Computed values

Compound  Symmetry  System  Theory  Result
tantalum disulphide  -  two-dimensional structure, under an in-plane biaxial strain of +2%  GGA-PBEsol  mean distance to the nearest neighbour 2.478 Å; height between the outermost atoms 3.079 Å; shortest distance from S to its first shell of neighbours 2.478 Å; longest distance from S to its first shell of neighbours 2.478 Å
Sr₂Ti₂Sb₂OF₂  I4/mmm  (001) plane strained biaxially by +1.5%, remaining dimensions unchanged  GGA-PBE  mean distance to the nearest neighbour 2.461 Å; shortest distance from F to its first shell of neighbours 2.520 Å; longest distance from F to its first shell of neighbours 2.520 Å
Ti₂CN  R3̄m  (0001) plane strained biaxially by +3%, remaining dimensions unchanged  r²SCAN  mean distance to the nearest neighbour 2.182 Å; shortest distance from Ti to its first shell of neighbours 2.178 Å; longest distance from Ti to its first shell of neighbours 2.193 Å
GaAl₃O₆  R3  strained +6.75% in shear between [11̄00] and [112̄0]  GGA-PBE  mean distance to the nearest neighbour 1.868 Å; shortest distance from Ga to its first shell of neighbours 1.903 Å; longest distance from Ga to its first shell of neighbours 2.155 Å
bismuth triselenide  -  two-dimensional structure, under an in-plane biaxial strain of +1.6%  GGA-PBEsol  mean distance to the nearest neighbour 2.774 Å; height between the outermost atoms 6.054 Å; shortest distance from Bi to its first shell of neighbours 2.705 Å; longest distance from Bi to its first shell of neighbours 3.167 Å
CdPbSe₂  P6̄m2  keeping the CdSnSe₂ lattice  r²SCAN+rVV10  mean distance to the nearest neighbour 2.682 Å; mean distance from the Pb site to its 3 nearest neighbours 2.828 Å
η-Hf₃N₂  R3̄m  (0001) plane strained biaxially by +2%, remaining dimensions unchanged  r²SCAN  mean distance to the nearest neighbour 2.295 Å; shortest distance from N to its first shell of neighbours 2.275 Å; longest distance from N to its first shell of neighbours 2.324 Å
Sc₂InN₃  C2/m  (001) plane strained biaxially by -2.4%, remaining dimensions unchanged  LDA  mean distance to the nearest neighbour 2.171 Å; shortest distance from N to its first shell of neighbours 2.152 Å; longest distance from N to its first shell of neighbours 2.345 Å
CsSrBr3  Pnma  -2.25% uniaxial strain along [010], other dimensions held  GGA-PBEsol  mean distance to the nearest neighbour 3.089 Å; shortest distance from Br to its first shell of neighbours 2.952 Å; longest distance from Br to its first shell of neighbours 3.009 Å
Hf3CoPd2Ge3  Amm2  +1.5% shear strain between [010] and [100]  GGA-PBE  mean distance to the nearest neighbour 2.563 Å; shortest distance from Co to its first shell of neighbours 2.434 Å; longest distance from Co to its first shell of neighbours 2.437 Å
cadmium selenite  Pnma  strained +3.38% in shear between [010] and [100]  GGA-PBEsol  mean distance to the nearest neighbour 1.843 Å; shortest distance from Se to its first shell of neighbours 1.728 Å; longest distance from Se to its first shell of neighbours 1.744 Å
Nb₂Si₃C₅  P3m1  keeping the Ti₂Si₃C₅ lattice  GGA-PBE  mean distance to the nearest neighbour 1.931 Å; mean distance from the Nb site to its 4 nearest neighbours 2.046 Å
1T-PtSe2  P-3m1  +0.75% shear strain between [1-100] and [0001]  PBE+D3(BJ)  mean distance to the nearest neighbour 2.525 Å; shortest distance from Pt to its first shell of neighbours 2.525 Å; longest distance from Pt to its first shell of neighbours 2.528 Å
double perovskite barium magnesium tungstate  Fm3̄m  [001] axis strained by -4.5%, remaining dimensions unchanged  GGA-PBE  mean distance to the nearest neighbour 2.117 Å; shortest distance from O to its first shell of neighbours 1.913 Å; longest distance from O to its first shell of neighbours 2.140 Å
HfTiO4  P-4m2  on the lattice of HfZrO4  GGA-PBEsol  mean distance to the nearest neighbour 2.004 Å; mean distance from the Ti site to its 4 nearest neighbours 1.984 Å
VWSe₄  -  two-dimensional structure, under an in-plane biaxial strain of +4%  GGA-PBEsol  mean distance to the nearest neighbour 2.512 Å; height between the outermost atoms 3.177 Å; shortest distance from Se to its first shell of neighbours 2.495 Å; longest distance from Se to its first shell of neighbours 2.544 Å